tetragonal Al8 Cu2 Ir1 Ru1 [P422], Co<sub>Cu</sub> (next to 8 Al and 2 Ru), 1 in 8 / DFT-PBEsol / electronic DOS in a window of about ±0.4 eV centered on the Fermi energy 0.456 states/eV per atom
rhombohedral Ag3 Se3 Sr1 [R-3] / DFT-PBEsol / electronic DOS in a window of about ±0.4 eV centered on the Fermi energy 0.642 states/eV per atom
tetragonal Ag2 Ga1 Si1 Sr1 (100) [I4mm], 4.4 Å film / HISS / theoretical VBM–CBM gap 0.0 eV
hexagonal Hf1 N2 Zr1 [P-6m2] / MACE-MPA-0 (machine-learned potential) / compression modulus 249 GPa
trigonal S1 Se4 Te1 Zr3 [P3m1], V<sub>Te</sub><sup>0</sup>, 36-atom cell, from the pure elements / HSE06+D3(BJ) (remark: doubtful: it includes the strain energy of another functional's geometry) / formation enthalpy 3.6 eV
monoclinic Ir1 Sn4 [C2/m], H<sub>i</sub><sup>0</sup>, 30-atom cell, Ir-rich / DFT-PBEsol / formation enthalpy 0.4 eV
hexagonal Ni5 Pd1 (11-20) [P-6m2], 3.8 Å film / N12 / work function 4.2 eV
tetragonal Ta1 Zn8 (100) [I4/mmm], 4.1 Å film / DFT-HSE06 / theoretical VBM–CBM gap 0.0 eV
monoclinic S3 Sn1 Sr2 [C2/c] / HISS (remark: doubtful) / directionally averaged hole effective mass (harmonic mean) 0.454 m0
Fe2Pt3Al [Cmmm], (010) surface, 11.7 Å film / DFT-HSE06 / electronic DOS in a window of about ±0.2 eV centered on the Fermi energy 0.255 states/eV per atom / spin polarisation of the electronic states near the Fermi level -25.03 % / maximum atom-resolved spin moment 3.503 Bohr magnetons
AlB2-type ScB2 [P6/mmm], Sn substituting for Sc, 1 in 8 / DFT (LDA) (remark: doubtful: it includes the strain energy of another functional's geometry) / energy of substitution 4.5 eV
tetragonal In1 Ru1 Sc1 Zr1 [P4mm], Hf<sub>Sc</sub>, 1 in 8 / MACE-MPA-0 (machine-learned potential) / energy of substitution 0.3 eV
hexagonal Pd1 Si2 Y3 Zn3 (10-10) [P-62m], 5.9 Å film / DFT (LDA) (remark: doubtful: it includes the strain energy of another functional's geometry) / surface energy per unit area 1.7 J/m^2
monoclinic Cd1 Ga1 In1 O4 [Cm], H<sub>O</sub> (next to 2 Cd, 1 Ga and 1 In), 1 in 16 / DFT-r2SCAN / lattice parameter a 11.01 Å / unit cell dimension b 6.183 Å / unit-cell edge length c 6.355 Å / average bond length at the dopant site (4 nearest neighbors) 2.303 Å / ΔV<sub>atom</sub>/V<sub>atom</sub> 1.333 %
trigonal Al1 As3 Ga5 N3 [P3m1] / SOGGA11 / electronic DOS in a window of about ±0.4 eV centered on the Fermi energy 0.137 states/eV per atom
AgIn [P6/mmm], Au substituting for Ag, 1 in 18 / DFT-r2SCAN / electronic DOS in a window of about ±0.4 eV centered on the Fermi energy 0.340 states/eV per atom